At the r2SCAN-D4/SMD//B3LYP-D4 level, the aqueous cleavage of the Si-O bond of Si(OH)2-O in the ring Si(OH)2O(Si(OH)2O)3 (a cluster model of SiO2) by HF (3 additional explicit H₂O, etchant at 1 mol L⁻¹, associative reaction path) (remark: this method missed its lab check; the change with temperature is unreliable) shows a log10 of the Eyring rate per bond in s⁻¹ (80 °C, 1 mol/L of etchant) of 4.5.

At the LC-ωPBE-D3(BJ)/SMD//B3LYP-D4 level, the aqueous-phase oxidation of Ge(SiH₃)(OH)₂-SiH₃ (a model cluster for SiGe) with HOCl at the Ge-Si bond (with 3 extra water molecules treated explicitly, 1 mol L⁻¹ etchant, oxidation via a multistep mechanism) (remark: this method missed its lab check; the change with temperature is unreliable; ωB97M-V's barriers for Ge and SiGe are far above those from measured etch rates) shows a log10 of the Eyring rate per bond in s⁻¹ (80 °C, 1 mol/L of etchant) of -1.0.